Crystal & Space group & System & Method & Result \\
\hline
BaLa2CoS5 & No. 140 & at a temperature of 600 K & r²SCAN & lattice thermal conductivity along the a axis 0.86 W m-1 K-1; b-axis lattice thermal conductivity 0.86 W m-1 K-1; LTC along the c-axis 0.86 W m-1 K-1 \\
InAsSe & No. 62 & at a temperature of 300 K & r2SCAN+rVV10 & lattice thermal conductivity along the a axis 4.2 W m-1 K-1; b-axis lattice thermal conductivity 11 W m-1 K-1; LTC along the c-axis 0.95 W m-1 K-1 \\
Bi2MnTe4 & R-3m & at 300 K & r2SCAN+rVV10 & lattice thermal conductivity (kL) 1.4 W m-1 K-1; monoisotopic lattice thermal conductivity 1.4 W m-1 K-1; κph with boundary scattering for 100 nm grains 1.1 W m-1 K-1; thermal diffusivity due to phonons 1.1 mm²/s; constant-volume heat capacity 1.27 MJ/(m³ K); heat-capacity-weighted anharmonic phonon linewidth as a percentage of frequency 2.9 \\
sanbornite (BaSi2O5) & - & at a temperature of 300 K & r²SCAN & lattice thermal conductivity along the a axis 1.5 W m-1 K-1; b-axis lattice thermal conductivity 2.8 W m-1 K-1; LTC along the c-axis 3.0 W m-1 K-1 \\
Sr2TeSe & No. 166 & at a temperature of 300 K & r2SCAN+rVV10 & lattice thermal conductivity (kL) 8.0 W m-1 K-1; monoisotopic lattice thermal conductivity 8.3 W m-1 K-1; κph with boundary scattering for 100 nm grains 5.7 W m-1 K-1; thermal diffusivity due to phonons 6.7 mm²/s; constant-volume heat capacity 1.20 MJ/(m³ K); heat-capacity-weighted anharmonic phonon linewidth as a percentage of frequency 0.84 \\
YBO3 & No. 167 & at a temperature of 300 K & r²SCAN & lattice thermal conductivity along the a axis 6.5 W m-1 K-1; b-axis lattice thermal conductivity 6.5 W m-1 K-1; LTC along the c-axis 6.5 W m-1 K-1 \\
Lu4Zr3O12 & No. 2 & at a temperature of 300 K & r²SCAN & lattice thermal conductivity along the a axis 4.7 W m-1 K-1; b-axis lattice thermal conductivity 5.4 W m-1 K-1; LTC along the c-axis 4.4 W m-1 K-1 \\
rosiaite-type MnSb2O6 & - & at a temperature of 600 K & r2SCAN+U & lattice thermal conductivity (kL) 4.9 W m-1 K-1; monoisotopic lattice thermal conductivity 4.9 W m-1 K-1; κph with boundary scattering for 100 nm grains 3.8 W m-1 K-1; thermal diffusivity due to phonons 1.6 mm²/s; constant-volume heat capacity 3.11 MJ/(m³ K); heat-capacity-weighted anharmonic phonon linewidth as a percentage of frequency 2.7 \\
BiAlSe & No. 11 & at a temperature of 300 K & r2SCAN+rVV10 & lattice thermal conductivity (kL) 3.0 W m-1 K-1; monoisotopic lattice thermal conductivity 3.1 W m-1 K-1; κph with boundary scattering for 100 nm grains 2.1 W m-1 K-1; thermal diffusivity due to phonons 2.4 mm²/s; constant-volume heat capacity 1.29 MJ/(m³ K); heat-capacity-weighted anharmonic phonon linewidth as a percentage of frequency 1.2 \\
NaNbS2 & No. 194 & at a temperature of 600 K & r²SCAN & lattice thermal conductivity along the a axis 8.5 W m-1 K-1; b-axis lattice thermal conductivity 8.5 W m-1 K-1; LTC along the c-axis 2.2 W m-1 K-1 \\
La2Pt2O5 & No. 84 & at a temperature of 600 K & r²SCAN & lattice thermal conductivity along the a axis 3.4 W m-1 K-1; b-axis lattice thermal conductivity 3.4 W m-1 K-1; LTC along the c-axis 5.6 W m-1 K-1 \\
stannite CuZn2InS4 & - & at a temperature of 600 K & r²SCAN & lattice thermal conductivity (kL) 5.6 W m-1 K-1; monoisotopic lattice thermal conductivity 5.6 W m-1 K-1; κph with boundary scattering for 100 nm grains 3.0 W m-1 K-1; thermal diffusivity due to phonons 2.8 mm²/s; constant-volume heat capacity 1.98 MJ/(m³ K); heat-capacity-weighted anharmonic phonon linewidth as a percentage of frequency 3.8 \\
YIn3Se4 & No. 166 & at a temperature of 300 K & r2SCAN+rVV10 & lattice thermal conductivity along the a axis 0.99 W m-1 K-1; b-axis lattice thermal conductivity 0.99 W m-1 K-1; LTC along the c-axis 0.50 W m-1 K-1 \\
LaMn2O5 & No. 55 & at a temperature of 300 K & r2SCAN+U & lattice thermal conductivity (kL) 11 W m-1 K-1; monoisotopic lattice thermal conductivity 11 W m-1 K-1; κph with boundary scattering for 100 nm grains 5.8 W m-1 K-1; thermal diffusivity due to phonons 4.3 mm²/s; constant-volume heat capacity 2.61 MJ/(m³ K); heat-capacity-weighted anharmonic phonon linewidth as a percentage of frequency 1.0 \\
Mg3BN3 & P63/m & at 600 K & r²SCAN & lattice thermal conductivity (kL) 6.6 W m-1 K-1; monoisotopic lattice thermal conductivity 6.7 W m-1 K-1; κph with boundary scattering for 100 nm grains 5.0 W m-1 K-1; thermal diffusivity due to phonons 1.8 mm²/s; constant-volume heat capacity 3.60 MJ/(m³ K); heat-capacity-weighted anharmonic phonon linewidth as a percentage of frequency 2.7 \\
CdZn3O4 & Pmn21 & at 300 K & r²SCAN & lattice thermal conductivity (kL) 12 W m-1 K-1; monoisotopic lattice thermal conductivity 13 W m-1 K-1; κph with boundary scattering for 100 nm grains 7.0 W m-1 K-1; thermal diffusivity due to phonons 4.7 mm²/s; constant-volume heat capacity 2.64 MJ/(m³ K); heat-capacity-weighted anharmonic phonon linewidth as a percentage of frequency 0.97 \\
Ca2Mg2CuP3 & P63/mmc & at 300 K & r²SCAN & lattice thermal conductivity (kL) 5.3 W m-1 K-1; monoisotopic lattice thermal conductivity 5.4 W m-1 K-1; κph with boundary scattering for 100 nm grains 3.9 W m-1 K-1; thermal diffusivity due to phonons 2.9 mm²/s; constant-volume heat capacity 1.85 MJ/(m³ K); heat-capacity-weighted anharmonic phonon linewidth as a percentage of frequency 1.3 \\
MgFeCrO4 & No. 91 & at a temperature of 600 K & r2SCAN+U & lattice thermal conductivity (kL) 15 W m-1 K-1; monoisotopic lattice thermal conductivity 15 W m-1 K-1; κph with boundary scattering for 100 nm grains 8.6 W m-1 K-1; thermal diffusivity due to phonons 4.0 mm²/s; constant-volume heat capacity 3.68 MJ/(m³ K); heat-capacity-weighted anharmonic phonon linewidth as a percentage of frequency 1.4 \\
SrCuP2O7 & No. 14 & at a temperature of 600 K & r²SCAN & lattice thermal conductivity (kL) 1.5 W m-1 K-1; monoisotopic lattice thermal conductivity 1.5 W m-1 K-1; κph with boundary scattering for 100 nm grains 1.4 W m-1 K-1; thermal diffusivity due to phonons 0.51 mm²/s; constant-volume heat capacity 2.89 MJ/(m³ K); heat-capacity-weighted anharmonic phonon linewidth as a percentage of frequency 4.4 \\
HP-KB3O5 & - & at a temperature of 600 K & r²SCAN & lattice thermal conductivity along the a axis 1.9 W m-1 K-1; b-axis lattice thermal conductivity 2.5 W m-1 K-1; LTC along the c-axis 2.8 W m-1 K-1 \\
FeAs2O6 & No. 12 & at a temperature of 300 K & r2SCAN+U & lattice thermal conductivity (kL) 17 W m-1 K-1; monoisotopic lattice thermal conductivity 17 W m-1 K-1; κph with boundary scattering for 100 nm grains 11 W m-1 K-1; thermal diffusivity due to phonons 6.2 mm²/s; constant-volume heat capacity 2.80 MJ/(m³ K); heat-capacity-weighted anharmonic phonon linewidth as a percentage of frequency 0.94 \\
Na2SnTeO6 & P21/c & at 300 K & r²SCAN & lattice thermal conductivity along the a axis 6.3 W m-1 K-1; b-axis lattice thermal conductivity 6.1 W m-1 K-1; LTC along the c-axis 6.6 W m-1 K-1 \\
LiBeSb & P63mc & at 600 K & r²SCAN & lattice thermal conductivity along the a axis 3.6 W m-1 K-1; b-axis lattice thermal conductivity 3.6 W m-1 K-1; LTC along the c-axis 4.2 W m-1 K-1 \\
Ba2Mn2As2O & No. 12 & at a temperature of 300 K & r²SCAN & lattice thermal conductivity along the a axis 4.2 W m-1 K-1; b-axis lattice thermal conductivity 3.7 W m-1 K-1; LTC along the c-axis 3.0 W m-1 K-1 \\
RbLiCe2S4 & No. 63 & at a temperature of 300 K & r2SCAN+rVV10 & lattice thermal conductivity (kL) 2.7 W m-1 K-1; monoisotopic lattice thermal conductivity 2.7 W m-1 K-1; κph with boundary scattering for 100 nm grains 1.8 W m-1 K-1; thermal diffusivity due to phonons 1.8 mm²/s; constant-volume heat capacity 1.46 MJ/(m³ K); heat-capacity-weighted anharmonic phonon linewidth as a percentage of frequency 1.9 \\
BaIn2Se2S2 & Cccm & at 300 K & r2SCAN+rVV10 & lattice thermal conductivity along the a axis 3.6 W m-1 K-1; b-axis lattice thermal conductivity 2.1 W m-1 K-1; LTC along the c-axis 2.1 W m-1 K-1 \\
BaCaSc2F10 & I4/mmm & at 300 K & r²SCAN & lattice thermal conductivity along the a axis 2.2 W m-1 K-1; b-axis lattice thermal conductivity 2.2 W m-1 K-1; LTC along the c-axis 1.9 W m-1 K-1 \\
Ga4Sb3As & I-42m & at 600 K & r2SCAN+rVV10 & lattice thermal conductivity (kL) 9.7 W m-1 K-1; monoisotopic lattice thermal conductivity 9.8 W m-1 K-1; κph with boundary scattering for 100 nm grains 4.8 W m-1 K-1; thermal diffusivity due to phonons 6.4 mm²/s; constant-volume heat capacity 1.52 MJ/(m³ K); heat-capacity-weighted anharmonic phonon linewidth as a percentage of frequency 1.3 \\
Y6PdBr10 & No. 2 & at a temperature of 600 K & r2SCAN+rVV10 & lattice thermal conductivity (kL) 0.49 W m-1 K-1; monoisotopic lattice thermal conductivity 0.49 W m-1 K-1; κph with boundary scattering for 100 nm grains 0.44 W m-1 K-1; thermal diffusivity due to phonons 0.37 mm²/s; constant-volume heat capacity 1.33 MJ/(m³ K); heat-capacity-weighted anharmonic phonon linewidth as a percentage of frequency 7.0 \\
Be2PN3 & No. 36 & at a temperature of 300 K & r²SCAN & lattice thermal conductivity along the a axis 96 W m-1 K-1; b-axis lattice thermal conductivity 110 W m-1 K-1; LTC along the c-axis 140 W m-1 K-1 \\
Sm3MnAlS7 & P63 & at 300 K & r²SCAN & lattice thermal conductivity (kL) 1.9 W m-1 K-1; monoisotopic lattice thermal conductivity 1.9 W m-1 K-1; κph with boundary scattering for 100 nm grains 1.3 W m-1 K-1; thermal diffusivity due to phonons 1.1 mm²/s; constant-volume heat capacity 1.74 MJ/(m³ K); heat-capacity-weighted anharmonic phonon linewidth as a percentage of frequency 2.4 \\
olivine-type NaEuGeO4 & - & at a temperature of 300 K & r²SCAN & lattice thermal conductivity (kL) 3.6 W m-1 K-1; monoisotopic lattice thermal conductivity 3.6 W m-1 K-1; κph with boundary scattering for 100 nm grains 2.5 W m-1 K-1; thermal diffusivity due to phonons 1.6 mm²/s; constant-volume heat capacity 2.29 MJ/(m³ K); heat-capacity-weighted anharmonic phonon linewidth as a percentage of frequency 2.5 \\